DFT results

Calculations on the (C_N–Ge_Si) defect complex in β-Si3N4 (defect charge +1, C1 point symmetry) with RPBE at r2SCAN's lattice yield a carbon–nitrogen bond distance in the defect center of 1.654 Å. Calculations on the (C_O–N_O) defect complex in bixbyite In2O3 in #206 (defect charge +3, C1 point symmetry) with r2SCAN yield a carbon–nitrogen bond distance in the defect center of 1.290 Å and a total magnetic moment (spin contribution) of 0 μ_B.